Simulation summary

Calculations on the gas-phase reaction Al(CH3CH(CH2)CH3)2Cp → AlCp + CH3CH(CH3)CH2CH2CH(CH3)CH3 with r²SCAN+rVV10//PBE0-D3(BJ) (remark: not checked against measurements) yield an enthalpy of reaction at 298 K of 45.6 kJ/mol.
Calculations on TS3 of the aqueous Si(NH2)2F-NHSiH3 + H2SO4 reaction (Si–N cleavage, cluster model of SiN_x) (3 further explicit waters, etchant at 1 mol/L, its parts already together, associative path; at this point: H transfer) with B3LYP-D4/C-PCM yield a Si-N bond distance (bond to the leaving group) of 1.699 Å and a magnitude of the imaginary wavenumber of 717 1/cm.
Calculations on an In atom (bonded to 6 O; to 5 O without the defect; 2.98 Å from the defect) at interstitial H (charge +1; as a hydroxyl; nearest metals In at 2.5 Å, In at 2.5 Å, In at 3.0 Å, In at 3.0 Å and In at 3.0 Å) in amorphous 5:1:3 indium-gallium-zinc oxide with HSE06 on r²SCAN geometries (remark: such values missed their lab check, which had only other elements; a learned potential made the glass; the sign means little, as η is near 1) yield a nuclear quadrupole interaction constant C_Q(¹¹⁵In) of 157 MHz.
With HSE06-D3(BJ)//r²SCAN+rVV10, we obtain for the reaction [C4H9S]* + Hf(NMe2)4 → NMe2* + [C4H9S]Hf(NMe2)3 (Hf(NMe2)4 = tetrakis(dimethylamido)hafnium) at a full inhibitor layer of butanethiol (bound by BuSH + OH* → C4H9S* + H2O; 5.7 per nm²), less one molecule per cell, on (0001) surface of wurtzite CoO bearing 5.7 bridging OH groups per square nanometre, representing cobalt native oxide (slab cell with a surface area of 1.40 nm²) (remark: not checked against measurements; from a constrained structure, not a true saddle) an energy of the transition state with respect to the separated reactants of 4.59 eV and a barrier height measured from the adsorbed state of 5.17 eV.
With r²SCAN+rVV10, we obtain for the Pd/o-HfO2/Pd stack in short circuit ((001)-oriented Pca2_1 film, (111)-oriented metal) (8 cation planes thick, fcc Pd strained to fit the film, abrupt single-domain model, polarization counted from cubic fluorite, at the interface that the polarization points toward) (remark: not checked against measurements; the electrode is strained by up to 5.3%; an electrode reconstructed) an areal number density of film O to electrode Pd contacts of 7.6 per nm², a length of the shortest contact between oxygen in the film and palladium in the electrode of 2.23 Å, an average O(film)–Pd(electrode) bond length of 2.25 Å, an areal number density of film Hf to electrode Pd contacts of 30.6 per nm², a length of the shortest contact between hafnium in the film and palladium in the electrode of 2.77 Å and an average Hf(film)–Pd(electrode) bond length of 3.06 Å.
With DFT-PBEsol, we obtain for Cu in an interstitial position (Cu_{i}) in c-boron nitride (ground-state configuration along the migration path) (remark: not checked against measurements) a trace of the relaxation volume tensor for q = +1, E_F at the VBM of 16.3 Å^3 and an Ω_rel for q = +1 with E_F at the conduction-band minimum of 16.7 Å^3.
Calculations on the aqueous Si(GeH3)(OH)2-GeH3 + HF reaction (Si–Ge cleavage, SiGe cluster model) (1 M etchant, 3 more waters treated explicitly, associative channel) with LC-ωPBE-D3(BJ)/SMD//B3LYP-D4 (remark: this method missed its lab check; the vibrations don't confirm a saddle) yield a free energy of the second transition state (Si–Ge bond breaking) relative to the isolated reactants at 25 °C of 71.9 kJ/mol.
Calculations on the Ru/o-Hf0.5Zr0.5O2/Ru stack in short circuit ((111)-oriented Pca2_1 film, (0001)-oriented metal) (6 cation planes thick, ordered alloy, hcp Ru strained to fit the film, abrupt single-domain model, polarization counted from cubic fluorite, polarized from bottom to top, with one added H atom in the bottom electrode, one per 45 Å², neutral cell, planes counted from the interface that the polarization points away from) with r²SCAN+rVV10 (remark: not checked against measurements) yield a Fermi-level-referenced band shift from the defect at cation plane 1 of 0.04 eV, a Fermi-level-referenced band shift from the defect at cation plane 2 of 0.04 eV, a Fermi-level-referenced band shift from the defect at cation plane 3 of 0.03 eV, a Fermi-level-referenced band shift from the defect at cation plane 4 of 0.02 eV, a Fermi-level-referenced band shift from the defect at cation plane 5 of 0.01 eV and a Fermi-level-referenced band shift from the defect at cation plane 6 of 0.01 eV.
Calculations on the reaction O-SiMe3* + MoO2Cl2 → O-MoO2Cl* + SiMe3Cl (inhibitor's displacement; following O-H* + SiMe3(NMe2) → O-SiMe3* + HNMe2; the grafted Si is bonded to one O of the surface) on α-cristobalite SiO2(101) with 4.9 single silanols per nm² (1.63 nm² cell) with transition-state theory on r²SCAN+rVV10 (remark: not checked against measurements) yield a base-10 logarithm of the rate constant (s⁻¹) at 300 °C, with the adsorbed state as the initial state of -6.6 and a base-10 logarithm of the rate constant (s⁻¹) at 400 °C, with the adsorbed state as the initial state of -4.0.
With RPBE//r²SCAN+rVV10, we obtain for the reaction SiPh(OMe)3 → C9H13O3Si* + H* (by C-H scission; SiPh(OMe)3 = trimethoxy(phenyl)silane) on bare tungsten(110) (slab cell with a surface area of 1.13 nm²) (remark: r2SCAN+rVV10 missed its lab check on barriers; crowded by its periodic images) a barrier height measured from the adsorbed state of 0.91 eV and an energy of the transition state with respect to the separated reactants of -0.28 eV.
With ωB97M-V/SMD//B3LYP-D4 with 12 explicit outer waters and a learned potential's vibrations, we obtain for the aqueous conversion of [Co(OH)4(H2O)2]⁻ (octahedral, singlet) to [Co(OH)4]⁻ (tetrahedral, quintet) (water gained or lost referenced to the liquid) (remark: not checked against measurements; unsure by about 10 kJ/mol) a standard Gibbs free energy change at 25 °C of 16.0 kJ/mol.
Calculations on the gas-phase reaction Ta(iPr)Cl4 → TaHCl4 + propene with ωB97M(2)//PBE0-D3(BJ) (remark: not checked against measurements) yield an enthalpy of reaction at 298 K of 114.0 kJ/mol.
With DFT-r2SCAN, we obtain for a Zn atom (bonded to 4 O; 3.64 Å from the defect) at an O vacancy holding one H (charge +1; as H on metal; the missing O was bonded to 1 In and 3 Zn; nearest metals Zn at 1.9 Å, Zn at 2.0 Å, In at 2.3 Å, Zn at 2.4 Å and Zn at 3.1 Å) in amorphous In-Zn-O with In:Zn = 1:3 (remark: such values missed their lab check; a learned potential made the glass) a ⁶⁷Zn NMR quadrupolar coupling parameter C_Q of 18.2 MHz and an EFG asymmetry parameter η of 0.87.
With DFT-r2SCAN, we obtain for a La dopant on a Si site (LaSi) in 4H-silicon carbide (site 2a, first coordination shell 4 × C, average site–C distance 1.88 Å) (remark: this charge state isn't settled) a shortest La–C separation, defect charge +1 of 2.27 Å and an off-center distance of the La dopant, charge state +1 of 0.19 Å.
With r²SCAN+rVV10, we obtain for a top Sn atom (originally bonded to 5 O) carrying 4 CH3COO (the surface has 4 H on its O atoms) on clean (110) facet of rutile-structured SnO2 (A = 1.29 nm² per surface cell) (remark: a state may be metastable; crowded by its periodic images; sensitive to the slab's thickness) a Bader charge on Sn of 2.61 e, a total Bader charge on the ligands of -2.65 e, a Δz of the Sn atom (positive outward) of 3.43 Å, a shortest Sn–surface bond length of 1.96 Å and a remaining back-bond count of the Sn atom to the surface of 1.
With DFT-r2SCAN, we obtain for an O atom (bonded to 3 In and 1 Zn at 1.98 to 2.15 Å) in amorphous In-Zn oxide (In:Zn = 1:2) (defect-free, quenched sample 1) (remark: such values missed their lab check; a learned potential made the glass) a ¹⁷O C_Q of 1.66 MHz and an EFG asymmetry parameter η of 0.16.